Simulation summary

compound  symmetry  case  theory  remark  result
SnSi5C2Ge4  Pm  -  LAK  doubtful  DOS within ~0.4 eV of EF 0.167 states/eV per atom
Ti8Si5Ge3  P2/m  +1.5% biaxial strain in the (001) plane  GGA-PBEsol  -  DOS within ~0.4 eV of EF 0.584 states/eV per atom; average in-plane stress (tensile positive) 2.107 GPa
Ta3NbCo8  R3m  AFM stacking of FM (11-20) layers  GGA-PBE  -  DOS within ~0.4 eV of EF 1.498 states/eV per atom; maximum atom-resolved spin moment 0.001 Bohr magnetons; energy difference ΔE relative to the calculation started from ferromagnetic (FM) order 3.46 meV per Co atom
NbW3S7Se  P3m1  +1.6% uniaxial strain along [11-20]  r2SCAN+D3(BJ)  -  DOS within ~0.4 eV of EF 0.200 states/eV per atom; ΔE vs. the undeformed cell 2.843 meV/atom; applied uniaxial stress (σ > 0 for tension) 3.180 GPa
Zr2TiTaSi8  P2  -  GGA-PBEsol  -  DOS within ~0.4 eV of EF 0.257 states/eV per atom
Mo2VReS8  P-6m2  biaxial ε∥ = -2%, (0001) plane  PBE+D3(BJ)  -  DOS within ~0.4 eV of EF 0.385 states/eV per atom; degree of spin polarisation around EF -3.43 %; ΔE vs. the undeformed cell 7.623 meV/atom; average in-plane stress (tensile positive) -3.967 GPa
Si6C  R3m  [11-20] axis strained by -2.25%, remaining dimensions unchanged  GGA-PBEsol  -  DOS within ~0.4 eV of EF 0.129 states/eV per atom; ΔE vs. the undeformed cell 4.395 meV/atom; applied uniaxial stress (σ > 0 for tension) -3.667 GPa
W2MoS9  P-3m1  -  GGA-PBEsol  -  DOS within ~0.4 eV of EF 0.633 states/eV per atom
Co2Ni2CuPd  P3m1  +2% strain applied along the [0001] axis  GGA-PBE  -  DOS within ~0.4 eV of EF 1.184 states/eV per atom; degree of spin polarisation around EF -67.64 %; maximum atom-resolved spin moment 1.847 Bohr magnetons; ΔE vs. the undeformed cell 3.911 meV/atom; applied uniaxial stress (σ > 0 for tension) 5.250 GPa
Ni5CuSn6  P-3m1  -  GGA-PBEsol  -  DOS within ~0.4 eV of EF 0.477 states/eV per atom; modulus of rigidity (Hill average) 50.18 GPa; modulus of elasticity (Hill average) 132.4 GPa; second-order elastic constant C11 168.4 GPa; second-order elastic constant C12 101.4 GPa; second-order elastic constant C13 94.89 GPa
Hf3SiSe8  C2/m  -  r²SCAN  -  DOS within ~0.4 eV of EF 0.161 states/eV per atom
W3VS8  P-6m2  -  GGA-PBEsol  -  DOS within ~0.4 eV of EF 0.191 states/eV per atom; degree of spin polarisation around EF -9.87 %; maximum atom-resolved spin moment 0.374 Bohr magnetons